Simulation summary

## CuAgRhI6 (R3)
r2SCAN+D3(BJ) results
calculated density: 6.218 g/cm³
⟨d_NN⟩: 2.724 Å
a-axis length: 7.033 Å
lattice constant c: 19.37 Å
average distance between Cu and its 6 nearest neighbours: 2.805 Å
average distance between Ag and its 6 nearest neighbours: 2.964 Å

## cobalt palladium antimonide (CoPdSb2) (No. 164), (10-10) surface plane, 10.3 Å thick layer
HISS results
electronic density of states near the Fermi level (within about 0.2 eV): 0.307 states/eV per atom

## beta-zirconium molybdate, vanadium replacing Mo, site fraction 1/8
r2SCAN results
net spin magnetisation per cell: 1 μB
maximum local spin moment: 0.715 μB

## intermetallic Rh4Co (110) (No. 87), 4.2 Å thick layer
PBEsol+SOC results
remark: doubtful: it includes the strain energy of another functional's geometry
surface energy σ: 3.03 J/m^2

## intermetallic Ag2CuAl5 (No. 65)
PBEsol results
cell volume per atom: 15.5 Å^3/atom

## intermetallic Mg5PdCu4 (No. 123)
PBEsol results
remark: without LO-TO splitting
highest phonon wavenumber at q = 0 (without LO–TO splitting): 296 cm^-1

## Ti2Fe2CoIrIn2 (No. 115)
PBEsol results
theoretical band gap: 0.00 eV

## Na3Sr3Sb2Bi (10-10) (No. 189), 21.3 Å thick layer
HSE06 results
electron affinity: 2.16 eV

## Ti3Ir2Pd (P4/mmm)
r2SCAN+SOC results
remark: doubtful: it includes the strain energy of another functional's geometry
enthalpy of formation: -0.81 eV atom⁻¹

## Au5Ag4Zn4 (P-1), neutral Au interstitial, 26-atom cell, from the pure elements
HSE06 results
remark: doubtful: it includes the strain energy of another functional's geometry
energy of formation: 1.37 eV

## V3Co (Pm-3n), Pb substituting for V, 1 in 24
HSE06 results
substitution energy E_sub: 2.40 eV

## intermetallic La2Au4Ag3, (001)-oriented film, film thickness ~7 Å, plane indexed on the ordered lattice
r2SCAN results
remark: doubtful
WF: 3.69 eV

## beryllium cadmium telluride (Be4CdTe5) (No. 119), (100) surface plane, 4.1 Å thick layer
PBEsol results
theoretical E_g (direct): 2.132 eV

## Ti3S4Se2 (P3m1), Te substituting for Se (site 2 of 2), 1 in 8
vdW-DF-cx results
remark: doubtful: it includes the strain energy of another functional's geometry
substitution energy E_sub: 0.63 eV

## LiSr3TaO6 (R-3c), Cd substituting for Li, 1 in 4
HSEsol results
theoretical largest energy gap near the Fermi level: 3.630 eV
theoretical HOMO-LUMO gap: 0.810 eV
net spin magnetisation per cell: 1 μB
maximum local spin moment: 0.222 μB

## lead cadmium sulfide (PbCdS2) (No. 1), neutral vacancy on the S sublattice (site 6 of 6), 24-atom simulation cell
HISS results
theoretical largest energy gap near the Fermi level: 1.492 eV
theoretical HOMO-LUMO gap: 1.492 eV